Simulation summary

According to PBE0-D3(BJ)//ωB97X-D3(BJ), the IrHF⁺ + F + 2e⁻ channel in electron ionization of gaseous IrHF2 (remark: not checked against measurements) has a thermochemical threshold Eth(0 K) of 14.06 eV.
According to ωB97M-V//ωB97X-D3(BJ), the gas-phase dissociative ionization e⁻ + ZnEt(nBu) → Zn(nBu)⁺ + C2H5 + 2 e⁻ (remark: not checked against measurements) has a thermochemical threshold Eth(0 K) of 9.60 eV.
At the PBE0-D3(BJ)//ωB97X-D3(BJ) level, the gas-phase dissociative ionization e⁻ + (SiMe2OMe)2O → CH3Si(O)(CH3)OCH3⁺ (rearranged) + SiMe2(OMe) + 2 e⁻ (parent molecule: 1,3-dimethoxytetramethyldisiloxane) (remark: not checked against measurements) shows a thermochemical threshold Eth(0 K) of 11.85 eV.
At the r2SCAN-D4//ωB97X-D3(BJ) level, dissociative electron ionisation of an isolated SiHFCl molecule giving neutral SiHF, Cl⁺ and 2 outgoing electrons (remark: not checked against measurements) shows a thermochemical threshold Eth(0 K) of 16.78 eV.
At the PBE0-D3(BJ)//ωB97X-D3(BJ) level, the gas-phase dissociative electron attachment e⁻ + SiH2(NsBu2) → SiH2 + NsBu2⁻ (remark: not checked against measurements) shows a thermochemical threshold Eth(0 K) of 2.26 eV.
According to r2SCAN-D4//ωB97X-D3(BJ), the gas-phase ion-pair formation e⁻ + Sr(O2CH)2 → Sr(O2CH)⁺ + O2CH⁻ + e⁻ (remark: not checked against measurements) has a thermochemical threshold Eth(0 K) of 7.21 eV.
According to B2GP-PLYP-D3(BJ)//ωB97X-D3(BJ), the gas-phase dissociative ionization e⁻ + InMe3(OH2) → InMe3⁺ + H2O + 2 e⁻ (remark: not checked against measurements) has a thermochemical threshold Eth(0 K) of 8.33 eV.
At the B2GP-PLYP-D3(BJ)//ωB97X-D3(BJ) level, the gas-phase dissociative electron attachment e⁻ + SnMe → Sn + CH3⁻ (remark: not checked against measurements; an atom's spin-orbit lowering may be too small) shows a thermochemical threshold Eth(0 K) of 2.26 eV.
According to B2GP-PLYP-D3(BJ)//ωB97X-D3(BJ), the reaction GaH3(AsH3)(g) + e⁻ → GaH2(AsH3)⁻(g) + H(g) (remark: not checked against measurements) has a thermochemical threshold Eth(0 K) of 2.36 eV.
According to PBE0-D3(BJ)//ωB97X-D3(BJ), the gas-phase dissociative ionization e⁻ + SnCl2I → SnCl2 + I⁺ + 2 e⁻ (remark: not checked against measurements) has a thermochemical threshold Eth(0 K) of 11.26 eV.
According to B2GP-PLYP-D3(BJ)//ωB97X-D3(BJ), dissociative electron ionisation of an isolated PClBr2 molecule giving neutral PClBr, Br⁺ and 2 outgoing electrons (remark: not checked against measurements) has a thermochemical threshold Eth(0 K) of 14.21 eV.
At the PBE0-D3(BJ)//ωB97X-D3(BJ) level, the gas-phase dissociative electron attachment e⁻ + SnCl3(OMe) → SnCl3⁻ + OCH3 (remark: not checked against measurements) shows a thermochemical threshold Eth(0 K) of -1.17 eV.